Simulation summary

When B₄P₃Sb (P3m1) is calculated with r2SCAN meta-GGA (remark: without LO-TO splitting), the highest Γ-point phonon frequency is 800 1/cm.